DFT results

Within HSE06 on r2SCAN geometries, an O atom (bonded to 1 In, 1 Ga and 1 Zn; 2.83 Å from the defect) at an O vacancy (charge 0; the missing O was bonded to 2 In and 1 Ga; nearest metals Ga at 1.6 Å, In at 1.7 Å, In at 2.5 Å, In at 3.5 Å and In at 3.5 Å) in InGaZnO4 quenched into the amorphous state at 270 K ps⁻¹ (remark: such values missed their lab check; a learned potential made the glass) is found to have a ¹⁷O quadrupole coupling C_Q (eQV_zz/h) of 5.59 MHz.